Task: estimate the PBE result for the (100) facet of TaYO4 (P2_1) (film 5.1 angstroms in thickness).
Answer: ionization energy 6.8 eV